DFT results

an O vacancy with 2 N in place of 2 O beside it near the interface of amorphous La2O3 on amorphous SiO2, 1.8 Å into the amorphous La2O3 from interface 1; HISS (remark: one site in one model; the defect moves or rebonds away from this site; a lower structure may be missing; involves a charge at which two N have bonded as N2 or its anion; includes a wider rearrangement of the stack; an unsure charge correction; not checked against measurements); passivation energy relative to N2 and O2 molecular reservoirs (negative = exothermic), E_F at midgap of amorphous La2O3: 6.54 eV
RuOF4 on the (0001) surface of ruthenium precovered with 5.9 CH3 species per nm², lateral cell area: 1.02 nm²; rev-vdW-DF2; shortest bond from adsorbate Ru to surface Ru: 2.50 Å; closest F(ads)–Ru(surf) contact: 2.13 Å; closest O(ads)–Ru(surf) contact: 1.98 Å; longest intra-adsorbate Ru-F bond length: 2.08 Å; intramolecular Ru–O bond length of the adsorbed species: 2.00 Å
amorphous Ga-Zn mixed oxide with a molar Ga-to-Zn ratio of 5:1, O atom (neighbours Ga at 1.83 Å (which has 5 O), Ga at 1.84 Å (4 O), Zn at 2.11 Å (5 O)), defect-free, melt-quenched sample 3; LAK ΔSCF on r2SCAN geometries (remark: not checked against measurements; a learned potential made the glass); ΔE_B(O 1s) with respect to the pristine-film O average: -0.07 eV
wurtzite aluminium nitride in P63mc, No. 186, Hf atom occupying an Al lattice site, charge -1, spin 1, about Cs symmetry, nucleus: Al with 4 N at 1.81 to 1.90 Å, 3.24 Å from the atom with the most spin, mean of 2 alike; DD-PBE0 on HSE06 geometries (remark: the ground state is unsure); spin-up minus spin-down electron count in the atom's Voronoi cell: 0.020 electrons
the reaction WH2Cp2* → WH2(cyclo[CCHCHCHCH])(Cp)* + H* on W(110); r2SCAN+rVV10//rev-vdW-DF2 (remark: the same calculation in rev-vdW-DF2 missed its lab check; an adsorbate's ring lies on the surface, and has nearly left its metal; it probably has a faster way to split); forward barrier E_a,fwd, referenced to the adsorbed reactant: 0.83 eV
HfZrO4 (hafnium zirconate) in P21, No. 4, interstitial Pt, ordered alloy; r2SCAN with HSE06 band edges (remark: a lower state may be missing; spin-orbit coupling matters here, and is left out; less sure for a partly filled d or f shell; the host's gap may be too narrow; the guest may have taken a host atom's site); (0/2−) transition level above the valence band: 3.67 eV; (0/2−) transition level below the conduction band: 2.04 eV
amorphous Ga-Zn mixed oxide with a molar Ga-to-Zn ratio of 1:2, O atom (bonded to 4 Zn at 1.96 to 2.09 Å), defect-free, melt-quenched sample 3; HSE06 on r2SCAN geometries (remark: such values missed their lab check; a learned potential made the glass); ¹⁷O quadrupolar coupling constant C_Q: -1.70 MHz
amorphous SiO2 presenting 1.4 free OH per nm², ligand transfer O* + SOF2 → O-SOF* + F*, which hands F to a top Si atom (originally bonded to 4 O), A = 1.45 nm² per surface cell; r2SCAN+rVV10 (remark: not checked against measurements; one patch of a glass that a learned potential made; the site is in a strained three-membered ring; the surface is metastable, as it has a lower form); adsorption energy of the reactant in the initial state, negative when bound: -0.50 eV; energy of the product relative to the separated reactants: -1.97 eV
amorphous-phase HfAl2O5, reaction Hf-O + NH3 → Hf-NH2 + H-O of one molecule with one Hf-O bond, local geometry of one 1.95 Å bond selected for an energetically low transition state: target Hf linked to 6 O, outgoing O to 1 Al and 1 Hf at 161° relative to the reacting bond; PBE0-D3(BJ) on r2SCAN+rVV10 geometries (remark: barely checked against measurements; a learned potential made the glass; other bonds change too; probably about 0.2 eV too low, to judge by coupled cluster on molecules; the search is unsure in glasses with a metal; the attacked bond doesn't fully break; includes a lasting rearrangement of the glass); barrier height ΔE‡ relative to the infinitely separated molecule and glass: 0.81 eV
elementary step SiFCH3* + * → SiCH3* + F* on Pt(111); r2SCAN+rVV10//rev-vdW-DF2 (remark: not checked against measurements); energy of reaction with all species adsorbed separately: 1.49 eV
reaction [Hf(OH)2(H2O)6]²⁺ + C6H5NO2 ⇌ [Hf(C6H4NO2)(OH)(H2O)5]²⁺ + 2 H2O in aqueous solution, ligand, in any protonation state: picolinate; ωB97M-V/SMD//B3LYP-D4 with no outer waters (remark: not checked against measurements, and ωB97M-V/SMD's mean absolute error on binding constants is 9.3 log units); logarithm of the equilibrium constant (log_10 K) at 25 °C: 7.5; Δ_rG⦵(25 °C): -42.6 kJ mol⁻¹
aqueous-phase reaction between CH3C(O)OOH and SiH2(NH2)2 forming CH3COOH and SiH(OH)(NH2)2, non-ionized species at 1 mol·L⁻¹ in pure water, solvent not modeled explicitly; LC-ωPBE-D3(BJ)/SMD//B3LYP-D4 (remark: checked against only a few measurements); ΔG of reaction (25 °C): -451.3 kJ mol⁻¹
the reaction Rh(acac)(cod)* → Rh(cod)* + acac* on Rh(211) precovered with 4.5 Si per nm², 1.78 nm² cell, acac: acetylacetonate, cod: 1,5-cyclooctadiene; harmonic transition-state theory on RPBE//rev-vdW-DF2 (remark: only an estimate, as no saddle converged; may be too fast, as any rise to the separated fragments isn't counted); log10(k_1/s⁻¹), forward step, T = 200 °C: 9.1; log10(k_1/s⁻¹), forward step, T = 300 °C: 9.7; log10(k_1/s⁻¹), forward step, T = 400 °C: 10.2; log₁₀ of the surface reaction probability per collision from the gas phase at 300 °C: -8.8
gaseous Rh(C2H4)2(SiH3)2(acac), acac: acetylacetonate; ωB97X-D3(BJ); dipole moment μ: 3.02 D
hydrogen-terminated silicon (100)-(2×1) with one hydrogen atom at each end of every dimer, band of the Si-H stretch of SiH bonded to three Si (6 modes per cell) at the reacting site before the step Si-H* + Ru(EtCp)(dmpd) → Si-Ru(EtCp)* + Hdmpd (dmpd = 2,4-dimethylpentadienyl), A_cell = 1.2 nm²; r2SCAN+rVV10 (remark: not checked against measurements); I_IR per cell (E ⊥ surface): 110 km/mol
gas-phase dissociation NbCl4(NHtBu) → NbCl4 + NHtBu; ωB97M-V//ωB97X-D3(BJ) (remark: not checked against measurements); bond strength (BDE, 0 K): 2.55 eV
4H-carborundum, complex formed by a vanadium atom occupying a Si lattice site and a Cl atom occupying a C lattice site, 4H polytype, charge +3, spin 1/2, on the quasi-cubic site of C and the quasi-cubic site of Si, about Cs symmetry, nucleus: C with 4 Si at 1.94 to 2.01 Å and 1 V at 2.22 Å, 2.22 Å from the atom with the most spin; PBEsol on HSE06 geometries; ¹³C Fermi contact term a: -4.91 MHz; dipolar ¹³C hyperfine coupling constant T (A∥ = a_iso + 2T): 2.76 MHz; spin-up minus spin-down electron count in the atom's Voronoi cell: 0.025 electrons
CaF2 (111), reaction CaH2* → Ca vacancy + CaH2(g) at a top Ca atom (originally bonded to 7 F), A = 1.52 nm² per surface cell; r2SCAN+rVV10 (remark: not checked against measurements); etch product desorption energy: 6.15 eV
amorphous In-Ga-Zn oxide (In:Ga:Zn = 1:3:6), Ga atom (bonded to 4 O; 3.03 Å from the defect) at interstitial H (charge -1; as a hydroxyl; nearest metals Ga at 2.5 Å, Zn at 2.5 Å, In at 3.0 Å, In at 3.0 Å and Ga at 3.0 Å); HSE06 on r2SCAN geometries (remark: such values missed their lab check; a learned potential made the glass; it may ionize in a larger cell; metals trap two of the electrons, and in HSE06 such forms are almost never as stable as charge +1); C_Q(⁷¹Ga): 17.8 MHz
BAs:Te (F-43m, [Te] = 1.1×10²¹ cm⁻³, 3.12% of the As sublattice), neutral dopants in a periodic supercell, undoped r2SCAN lattice parameters, without SOC; HSE06 on r2SCAN geometries (remark: this method missed its lab check); calculated E_g(charged) − E_g(neutral) for the undoped host with as many extra electrons in jellium: -0.030 eV; optical effective mass m*_opt of the dopant-free host with as many extra electrons and a uniform neutralizing background: 0.366 m₀; unscreened plasma frequency of the undoped host with the same number of electrons in a jellium background: 2.07 eV
gas-phase TiH2Cl2···BH3 adduct formed prior to ligand exchange to TiH3Cl and BH2Cl, singlet state; ωB97X-D3(BJ); H-B Mayer bond order (extra bond between the reactants): 0.70; Hirshfeld charge of the first reactant fragment: 0.09 e
Ti5Si3 (pentatitanium trisilicide) in P63/mcm, No. 193, V_Si–H complex, H coordinated by 3 Ti; DFT-r2SCAN; shortest H-Ti interatomic distance: 1.91 Å; off-centre distance of hydrogen from the closest ideal silicon site (vacated): 1.26 Å
Ru2Al3 in I4/mmm, Li migration by the vacancy mechanism, on Ru's site, paired with a vacancy of Ru; DFT-r2SCAN; Li magnetic moment at the saddle point: 0 μ_B; relaxation volume at the saddle point: 6.9 Å³; shortest Li–Al separation in the transition-state geometry: 2.61 Å; shortest Li–Ru separation in the transition-state geometry: 2.96 Å
monoclinic ZrO2 in P21/c, Ga on Zr's site next to N on O's site, charge +4, at a 3-fold site of O, C1 symmetry, atom: the defect's N, with 2 O and 1 Ga as neighbours; DFT-r2SCAN (remark: the structure may be metastable in r2SCAN); highest local vibrational mode (LVM) frequency with only this atom allowed to move: 1151 cm^-1; second-highest vibrational wavenumber from the single-atom partial Hessian (all other atoms frozen): 1073 cm^-1; lowest vibrational wavenumber from the single-atom partial Hessian (all other atoms frozen): 397 cm^-1
clean (111) facet of Cu2O, etch step *Cu + *OH + HCl(g) → *Cu-Cl + H2O(g) (HCl turning OH into H2O; once the site has reacted with 1 HCl), 1.24 nm² slab model; HSE06-D3(BJ)//r2SCAN+rVV10 (remark: other bonds change too; the saddle covers only a later part of the step; the surface is metastable, as it has a lower form); calculated electronic gap of the thin slab model at the TS geometry, counting surface states: 2.00 eV
ZrSiO4 in I41/amd, Al on Si's site next to Y on Zr's site, charge -1, spin 1/2, about Cs symmetry, nucleus: Si with 4 O at 1.62 to 1.63 Å, 3.51 Å from the atom with the most spin, mean of 2 alike; DD-PBE0 on HSE06 geometries; spin-up minus spin-down electron count in the atom's Voronoi cell: 0.000 electrons
bare monoclinic HfO2(001), C atom (in C3H9Si; bonded to 3 H and Si; one of 3 alike) of reacted SiMe3(NHSiMe3) (split into C3H10NSi (on Hf) and C3H9Si (on O)), coverage 0.95 per nm²; HSE06 ΔSCF on r2SCAN+rVV10 geometries (remark: not checked against measurements; the surface is metastable, as it has a lower form; other products may be lower); core-level C 1s binding-energy shift (relative to C bonded to 3 H and Si in gaseous SiMe3(NHSiMe3)): -0.04 eV
pristine GaAs (110) facet, Cl atom (bonded to Cl, and to Ga of the surface) of intact adsorbed Cl2, θ = 0.74 nm⁻²; r2SCAN ΔSCF on r2SCAN+rVV10 geometries (remark: not checked against measurements; at best metastable, as a reacted form is lower; less sure, as electrons probably drifted into a level that the hole pulls down); Cl 2p3/2 binding energy shift relative to Cl bonded to Cl in gas-phase Cl2: -4.07 eV; final-state relaxation contribution to the Cl 2p3/2 chemical shift referenced to Cl bonded to Cl in the free Cl2 molecule: -3.94 eV
atomic Cl adsorbed on Si-terminated TaSi2(10-12) precovered with 7.9 CH3O per nm², 1.53 nm² cell; rev-vdW-DF2 (remark: the surface itself rearranges; the layer rearranges into a lower form than its reference; an adsorbed state may be short-lived; the layer has a lower arrangement that the search missed; the search may have missed a lower arrangement of the layer; may include a further rebuilding of the surface); total net Bader charge summed over the adsorbate atoms: -0.75 e; work-function difference between the surface with and without the adsorbate: 0.21 eV; maximum harmonic vibrational wavenumber of the adsorbate: 275 cm^-1
SnF4 (001), ligand transfer F* + BCl3 → Cl* + BFCl2, which hands Cl to a top Sn atom (originally bonded to 6 F; already with 2 Cl in place of as many F), A = 1.65 nm² per surface cell; r2SCAN+rVV10 (remark: not checked against measurements; includes a rearrangement after desorption; the product has a lower form); E_des(product): -0.01 eV
substitutional Ti on Ni sites at the Σ11 (113)[1-10] symmetric tilt grain boundary of fluorite-type NiSi2, area per solute atom of 0.72 nm²; DFT-r2SCAN (remark: not checked against measurements); segregation energy from its most stable form, off the lattice sites beside an empty Ni site, in bulk NiSi2 (negative if bound) (most stable site): -0.95 eV
reaction Ni(CH2CHCH2)Cp(g) + 5 AlH3(N(CH3)3)(g) → NiAl3(s) + AlH2Cp(g) + AlH2(CH2CHCH2)(g) + 5 N(CH3)3(g) + 11/2 H2(g); RPBE//rev-vdW-DF2 (remark: this method missed its lab check, putting depositions too far uphill); reaction energy (electronic): -1.73 eV; reaction free energy at 200 °C with each gas at 1 bar: -6.02 eV; reaction free energy at 300 °C with each gas at 1 bar: -6.84 eV; reaction free energy at 400 °C with each gas at 1 bar: -7.66 eV